First-principles data

Ca<sub>3</sub>CuAu [C2/m] by r²SCAN -> DOS at the Fermi level (SOC included) 0.66 per eV per atom
Mg3FePt4 [P4/mmm] by r²SCAN -> DOS at the Fermi level (SOC included) 0.30 per eV per atom, cohesive energy including spin-orbit coupling 4.51 eV per atom
BaBi3 [C2/m] by r2SCAN+rVV10 -> DOS at the Fermi level (SOC included) 0.22 per eV per atom
Y4Pd15Sb [P4/mmm] by r²SCAN -> DOS at the Fermi level (SOC included) 0.25 per eV per atom
Ta3W5 [P4/mmm] by r²SCAN -> DOS at the Fermi level (SOC included) 0.44 per eV per atom, cohesive energy including spin-orbit coupling 7.68 eV per atom
Am<sub>5</sub>S<sub>6</sub> [C2/m] by r2SCAN+rVV10 -> DOS at the Fermi level (SOC included) 0.76 per eV per atom
PbCr<sub>3</sub>(BO<sub>3</sub>)<sub>4</sub> [R32] by r2SCAN+U -> DOS at the Fermi level (SOC included) 0.03 per eV per atom
YPd<sub>6</sub>Au<sub>5</sub> [Cmmm] by r²SCAN -> DOS at the Fermi level (SOC included) 0.27 per eV per atom
ScHfCuGa [F-43m] by r²SCAN -> DOS at the Fermi level (SOC included) 0.51 per eV per atom
Ni<sub>5</sub>Pt<sub>6</sub>Sb [Immm] by r²SCAN -> DOS at the Fermi level (SOC included) 0.85 per eV per atom
Ce<sub>4</sub>N<sub>2</sub>Te<sub>2</sub>Se [C2/m] by r2SCAN+rVV10 -> DOS at the Fermi level (SOC included) 0.85 per eV per atom
Hf2CoRh [P4/mmm] by r²SCAN -> DOS at the Fermi level (SOC included) 0.54 per eV per atom, cohesive energy including spin-orbit coupling 6.13 eV per atom
Mg₂Ir₅CuB₂ (magnesium iridium copper boride) [P4/mbm] by r²SCAN -> DOS at the Fermi level (SOC included) 0.46 per eV per atom, cohesive energy including spin-orbit coupling 5.56 eV per atom
Ni<sub>9</sub>Ga<sub>2</sub>Sn [P4/mmm] by r²SCAN -> DOS at the Fermi level (SOC included) 0.59 per eV per atom
Na<sub>4</sub>HgPu<sub>3</sub>S<sub>8</sub> [R-3m] by r²SCAN -> DOS at the Fermi level (SOC included) 0.67 per eV per atom
Ca<sub>2</sub>NiRhSn<sub>2</sub> [Pmc2<sub>1</sub>] by r²SCAN -> DOS at the Fermi level (SOC included) 0.49 per eV per atom
Ni<sub>4</sub>Pt<sub>3</sub> [R3] by r²SCAN -> DOS at the Fermi level (SOC included) 1.16 per eV per atom, cohesive energy including spin-orbit coupling 4.88 eV per atom
AmMg2FeH8 [P-3m1] by r²SCAN -> DOS at the Fermi level (SOC included) 0.13 per eV per atom
ThBC [P4<sub>1</sub>22] by r²SCAN -> DOS at the Fermi level (SOC included) 0.32 per eV per atom
Hf<sub>4</sub>CoNi<sub>3</sub> [Pmm2] by r²SCAN -> DOS at the Fermi level (SOC included) 0.67 per eV per atom, cohesive energy including spin-orbit coupling 5.76 eV per atom
La<sub>4</sub>PtAu<sub>3</sub> [Pmm2] by r²SCAN -> DOS at the Fermi level (SOC included) 0.76 per eV per atom
Mg<sub>8</sub>Pt<sub>2</sub>Cu [C2/m] by r²SCAN -> DOS at the Fermi level (SOC included) 0.35 per eV per atom, cohesive energy including spin-orbit coupling 2.95 eV per atom
BaAu10Al2 [Fmmm] by r²SCAN -> DOS at the Fermi level (SOC included) 0.24 per eV per atom
AgBiSn<sub>2</sub>S<sub>4</sub> [P2/m] by r²SCAN -> DOS at the Fermi level (SOC included) 0.09 per eV per atom